Simulation summary

Q: What does DFT (PBEsol) give for Al5Cu (space group Cmmm)?
A: The a is 3.920 Å, the lattice parameter b is 11.66 Å and the c is 3.997 Å.

Q: What does DFT (PBE) give for the (010) surface of C54 TiSi2 (space group Fddd) (6.2 Å film)?
A: The γ_surf is 1.84 J m-2.

Q: What does DFT (r2SCAN) give for a neutral Ba vacancy (8-fold site) in Ba3GeO5 (space group I4/mcm) (36-atom cell, from the pure elements) (remark: doubtful: it includes the strain energy of another functional's geometry)?
A: The E_form is 7.30 eV.

Task: estimate the SevenNet-0 (machine-learned potential) result for the (0001) surface of β-Ge3N4 (space group P63/m) (7.8 Å film).
Answer: γ_surf 1.82 J m-2

Q: What does PET-OMat-S (machine-learned potential) give for Na3BS3 (space group C2/c)?
A: The E_form is -0.97 eV per atom.

Q: What does DFT (PBEsol) give for Bi2MnSe4 (space group P-1) (remark: not the ground state)?
A: The a is 4.022 Å, the lattice parameter b is 6.832 Å and the c is 13.74 Å.

Task: estimate the DFT (PBE) result for ReMo2WSe8 (space group Pmm2).
Answer: DOS within ~0.4 eV of EF 0.227 states/eV per atom

Q: What does r2SCAN0 give for Cd substituting for Mg in SrMg2Sb2 (space group P-3m1) (1 in 12)?
A: The calculated maximum bandgap in the neighbourhood of the Fermi energy is 2.416 eV and the calculated energy of the lowest unoccupied state relative to the highest occupied state is 2.416 eV.